hydroxylated rutile-SnO2(110) carrying 4.7 terminal OH nm⁻² and 4.7 bridging OH nm⁻², reaction O-H* + InMe3 → O-InMe2* + CH4 (first ligand exchange), 1.29 nm² surface cell by r2SCAN+rVV10 (remark: other bonds change too; sensitive to the slab's thickness) => bond distance of the new In-O bond in the product state 2.17 Å